Simulation summary

## Al2SiO5 in Pnnm, (110) surface
DFT (r2SCAN) results
ionization energy: 7.75 eV

## H₄Li₂Mg in #55, (010)-oriented surface
r²SCAN+rVV10 results
ionization energy: 5.95 eV